Calculated properties

formula & system & theory & remark & result \\
\hline
ScCl₃* + H* → ScCl₂* + HCl* step on the (111) surface of Al₃Sc with mixed Al/Sc termination & - & harmonic transition-state theory on rev-vdW-DF2 & this method missed its lab check on barriers; no saddle, and the path may rise further & lg(kf/s⁻¹) at 200 °C, site-normalised, unit coverages -11.6; lg(kf/s⁻¹) at 300 °C, site-normalised, unit coverages -7.0; lg(kf/s⁻¹) at 400 °C, site-normalised, unit coverages -3.8; log₁₀(k_−1/s⁻¹), reverse step, per site with θ = 1 for each reacting adsorbate, T = 300 °C 12.8 \\
carbon-depositing step CH₃CC* → CH₃C* + C* on the (101̄1) face of ruthenium & - & harmonic transition-state theory on r²SCAN+rVV10//rev-vdW-DF2 & the same calculation in rev-vdW-DF2 missed its lab check on barriers & base-10 logarithm of the forward reaction rate constant in s⁻¹ at 200 °C 7.8; base-10 logarithm of the forward reaction rate constant in s⁻¹ at 300 °C 8.8; base-10 logarithm of the forward reaction rate constant in s⁻¹ at 400 °C 9.5; log₁₀(k_−1/s⁻¹), reverse step, per site with θ = 1 for each reacting adsorbate, T = 300 °C -0.9 \\
cyclo[CCCHCHCH]* → CCHCHCHC* on the Al/Rh-terminated (110) surface of RhAl & - & harmonic transition-state theory on r²SCAN+rVV10//rev-vdW-DF2 & the same calculation in rev-vdW-DF2 missed its lab check on barriers & base-10 logarithm of the forward reaction rate constant in s⁻¹ at 200 °C 3.3; base-10 logarithm of the forward reaction rate constant in s⁻¹ at 300 °C 5.0; base-10 logarithm of the forward reaction rate constant in s⁻¹ at 400 °C 6.2; log10 of the reverse rate constant in s⁻¹ at 300 °C 7.9 \\
formation of O* and P* from PO* on the Si-terminated PtSi(011) slab (bulk lattice parameters b < a < c) & - & harmonic transition-state theory on optB88-vdW//rev-vdW-DF2 & the same calculation in rev-vdW-DF2 missed its lab check on barriers & base-10 logarithm of the forward reaction rate constant in s⁻¹ at 200 °C 2.7; base-10 logarithm of the forward reaction rate constant in s⁻¹ at 300 °C 4.6; base-10 logarithm of the forward reaction rate constant in s⁻¹ at 400 °C 5.9 \\
surface step MoCl₅* + Si* → MoCl₄* + SiCl* on an Mo(110) slab carrying 10.7 preadsorbed Si atoms per nm² & periodic surface cell of 1.12 square nanometres & harmonic transition-state theory on r²SCAN+rVV10//rev-vdW-DF2 & the same calculation in rev-vdW-DF2 missed its lab check on clean surfaces' barriers; an adsorbed state may be short-lived; it may split as it lands; the saddle has no imaginary mode on a rigid slab; the barrier may be too low, as DFT didn't follow the whole path; DFT didn't follow the whole path; may be too fast, as any rise to the separated fragments isn't counted & lg(kf/s⁻¹) at 200 °C, site-normalised, unit coverages -1.7; lg(kf/s⁻¹) at 300 °C, site-normalised, unit coverages 0.6; lg(kf/s⁻¹) at 400 °C, site-normalised, unit coverages 2.2 \\
the reaction AlClI* → AlCl* + I* on Al-terminated θ-CuAl2(001) & - & harmonic transition-state theory on RPBE//rev-vdW-DF2 & the saddle has no imaginary mode on a rigid slab & base-10 logarithm of the forward reaction rate constant in s⁻¹ at 200 °C 9.7; base-10 logarithm of the forward reaction rate constant in s⁻¹ at 300 °C 10.2; base-10 logarithm of the forward reaction rate constant in s⁻¹ at 400 °C 10.5; log₁₀(k_−1/s⁻¹), reverse step, per site with θ = 1 for each reacting adsorbate, T = 300 °C 12.8 \\
loss of one O atom from adsorbed IrO(CH₂CHCHCH₂) to the Ir(211) surface, leaving Ir(CH₂CHCHCH₂)* and O* & - & harmonic transition-state theory on r²SCAN+rVV10//rev-vdW-DF2 & the same calculation in rev-vdW-DF2 missed its lab check on barriers; the barrier may be far too high, as the path may not begin at the reactant's lowest pose & base-10 logarithm of the forward reaction rate constant in s⁻¹ at 200 °C 5.8; base-10 logarithm of the forward reaction rate constant in s⁻¹ at 300 °C 7.1; base-10 logarithm of the forward reaction rate constant in s⁻¹ at 400 °C 8.0; log₁₀(k_−1/s⁻¹), reverse step, per site with θ = 1 for each reacting adsorbate, T = 300 °C 0.3 \\
CH₃NHCH_ad → CH₃NHC_ad + H_ad on δ-Ni₂Si (100) (Ni-terminated, axes b < a < c) & - & harmonic transition-state theory on optB88-vdW//rev-vdW-DF2 & the same calculation in rev-vdW-DF2 missed its lab check on barriers & base-10 logarithm of the forward reaction rate constant in s⁻¹ at 200 °C 6.9; base-10 logarithm of the forward reaction rate constant in s⁻¹ at 300 °C 8.2; base-10 logarithm of the forward reaction rate constant in s⁻¹ at 400 °C 9.1; log₁₀(k_−1/s⁻¹), reverse step, per site with θ = 1 for each reacting adsorbate, T = 300 °C 11.1 \\
TaNBr* + HBr* formation from Ta(HBr)NBr* on the (101̄1) plane of ε-TaN with a terminating N layer & - & harmonic transition-state theory on r²SCAN+rVV10//rev-vdW-DF2 & the same calculation in rev-vdW-DF2 missed its lab check on barriers & base-10 logarithm of the forward reaction rate constant in s⁻¹ at 200 °C 9.9; base-10 logarithm of the forward reaction rate constant in s⁻¹ at 300 °C 10.4; base-10 logarithm of the forward reaction rate constant in s⁻¹ at 400 °C 10.8; log₁₀(k_−1/s⁻¹), reverse step, per site with θ = 1 for each reacting adsorbate, T = 300 °C 7.5 \\
the reaction N2H4* → NH2NH* + H* on Rh(111) precovered with 4.0 Cl per nm² & 1.01 nm² cell & harmonic transition-state theory on RPBE//rev-vdW-DF2 & - & base-10 logarithm of the forward reaction rate constant in s⁻¹ at 200 °C 3.5; base-10 logarithm of the forward reaction rate constant in s⁻¹ at 300 °C 5.2; base-10 logarithm of the forward reaction rate constant in s⁻¹ at 400 °C 6.4; log₁₀(k_−1/s⁻¹), reverse step, per site with θ = 1 for each reacting adsorbate, T = 300 °C 5.4 \\
PF* → F* + P* on hexagonal MoSi₂(101̄1) (Si-terminated) & - & harmonic transition-state theory on RPBE//rev-vdW-DF2 & - & base-10 logarithm of the forward reaction rate constant in s⁻¹ at 200 °C 7.5; base-10 logarithm of the forward reaction rate constant in s⁻¹ at 300 °C 8.4; base-10 logarithm of the forward reaction rate constant in s⁻¹ at 400 °C 9.1; log₁₀(k_−1/s⁻¹), reverse step, per site with θ = 1 for each reacting adsorbate, T = 300 °C -3.5 \\
dissociation of adsorbed CH₃CHCHC into adsorbed CH₂CHCHC and H on the Al/Ni-terminated NiAl(110) surface & - & harmonic transition-state theory on RPBE//rev-vdW-DF2 & - & base-10 logarithm of the forward reaction rate constant in s⁻¹ at 200 °C 4.5; base-10 logarithm of the forward reaction rate constant in s⁻¹ at 300 °C 6.0; base-10 logarithm of the forward reaction rate constant in s⁻¹ at 400 °C 7.1; log₁₀(k_−1/s⁻¹), reverse step, per site with θ = 1 for each reacting adsorbate, T = 300 °C 6.7 \\
reaction RuO2* → RuO* + O* on Al-terminated RuAl(100) precovered with 20.5 O per nm² & periodic surface cell of 1.07 square nanometres & harmonic transition-state theory on RPBE//rev-vdW-DF2 & the surface itself rearranges; the layer rearranges into a higher form than its reference, and a lower one may exist; an adsorbed state may be short-lived; the layer has a lower arrangement that the search missed; may include a further rebuilding of the surface; no saddle, and the path may rise further & base-10 logarithm of the forward reaction rate constant in s⁻¹ at 200 °C -9.9; base-10 logarithm of the forward reaction rate constant in s⁻¹ at 300 °C -6.0; base-10 logarithm of the forward reaction rate constant in s⁻¹ at 400 °C -3.2; log₁₀(k_−1/s⁻¹), reverse step, per site with θ = 1 for each reacting adsorbate, T = 300 °C -36.7 \\
dissociation of adsorbed SiHCH₃ into adsorbed CH₃ and SiH on the Si-terminated C54 TiSi₂(111) surface & - & harmonic transition-state theory on rev-vdW-DF2 & this method missed its lab check on barriers & base-10 logarithm of the forward reaction rate constant in s⁻¹ at 200 °C -2.2; base-10 logarithm of the forward reaction rate constant in s⁻¹ at 300 °C 0.2; base-10 logarithm of the forward reaction rate constant in s⁻¹ at 400 °C 2.0; log₁₀(k_−1/s⁻¹), reverse step, per site with θ = 1 for each reacting adsorbate, T = 300 °C 3.5 \\
reaction NH* + O* → OH* + N* on Si-terminated CoSi₂(111) & - & harmonic transition-state theory on RPBE//rev-vdW-DF2 & - & lg(kf/s⁻¹) at 200 °C, site-normalised, unit coverages 8.0; lg(kf/s⁻¹) at 300 °C, site-normalised, unit coverages 8.9; lg(kf/s⁻¹) at 400 °C, site-normalised, unit coverages 9.5 \\
the reaction Mo(NH3)(OH)* → MoO(NH3)* + H* on Mo/N-terminated β-Mo2N(001) & - & harmonic transition-state theory on optB88-vdW//rev-vdW-DF2 & the same calculation in rev-vdW-DF2 missed its lab check on barriers & base-10 logarithm of the forward reaction rate constant in s⁻¹ at 200 °C 3.7; base-10 logarithm of the forward reaction rate constant in s⁻¹ at 300 °C 5.3; base-10 logarithm of the forward reaction rate constant in s⁻¹ at 400 °C 6.5; log₁₀(k_−1/s⁻¹), reverse step, per site with θ = 1 for each reacting adsorbate, T = 300 °C -1.9 \\
NH₂_ads + O_ads → NH_ads + OH_ads over IrSi(011) with Si termination (cell axes b < a < c) & - & harmonic transition-state theory on r²SCAN+rVV10//rev-vdW-DF2 & the same calculation in rev-vdW-DF2 missed its lab check on barriers; a lower minimum lies just before the saddle & lg(kf/s⁻¹) at 200 °C, site-normalised, unit coverages 12.2; lg(kf/s⁻¹) at 300 °C, site-normalised, unit coverages 12.1; lg(kf/s⁻¹) at 400 °C, site-normalised, unit coverages 12.0 \\
the reaction NH* → H* + N* on Co/Si-terminated CoSi(100) & - & harmonic transition-state theory on r²SCAN+rVV10//rev-vdW-DF2 & the same calculation in rev-vdW-DF2 missed its lab check on barriers; the slab's lower magnetic state isn't used & base-10 logarithm of the forward reaction rate constant in s⁻¹ at 200 °C -0.6; base-10 logarithm of the forward reaction rate constant in s⁻¹ at 300 °C 1.8; base-10 logarithm of the forward reaction rate constant in s⁻¹ at 400 °C 3.6 \\
CNH* dissociation into NH* and C* on the Si-terminated Mo₅Si₃(110) surface & - & harmonic transition-state theory on RPBE//rev-vdW-DF2 & - & base-10 logarithm of the forward reaction rate constant in s⁻¹ at 200 °C -3.9; base-10 logarithm of the forward reaction rate constant in s⁻¹ at 300 °C -1.0; base-10 logarithm of the forward reaction rate constant in s⁻¹ at 400 °C 1.0; log₁₀(k_−1/s⁻¹), reverse step, per site with θ = 1 for each reacting adsorbate, T = 300 °C -3.7 \\
loss of one O atom from adsorbed CH₃O to the Pt(111) surface, leaving CH₃* and O* & - & harmonic transition-state theory on optB88-vdW//rev-vdW-DF2 & the same calculation in rev-vdW-DF2 missed its lab check on barriers & base-10 logarithm of the forward reaction rate constant in s⁻¹ at 200 °C -1.2; base-10 logarithm of the forward reaction rate constant in s⁻¹ at 300 °C 1.3; base-10 logarithm of the forward reaction rate constant in s⁻¹ at 400 °C 3.1; log₁₀(k_−1/s⁻¹), reverse step, per site with θ = 1 for each reacting adsorbate, T = 300 °C -2.3 \\
dissociation of adsorbed AlHI₂ into adsorbed AlHI and I on the Al/Co-terminated CoAl(110) surface & - & harmonic transition-state theory on rev-vdW-DF2 & this method missed its lab check on barriers; an adsorbate has partly split; the barrier may be too low, as DFT didn't follow the whole path & base-10 logarithm of the forward reaction rate constant in s⁻¹ at 200 °C 10.3; base-10 logarithm of the forward reaction rate constant in s⁻¹ at 300 °C 10.7; base-10 logarithm of the forward reaction rate constant in s⁻¹ at 400 °C 10.9 \\
the reaction CH3CH* → CH2CH* + H* on Si-terminated NiSi2(111) & - & harmonic transition-state theory on RPBE//rev-vdW-DF2 & - & base-10 logarithm of the forward reaction rate constant in s⁻¹ at 200 °C 8.2; base-10 logarithm of the forward reaction rate constant in s⁻¹ at 300 °C 9.0; base-10 logarithm of the forward reaction rate constant in s⁻¹ at 400 °C 9.6; log₁₀(k_−1/s⁻¹), reverse step, per site with θ = 1 for each reacting adsorbate, T = 300 °C 6.0 \\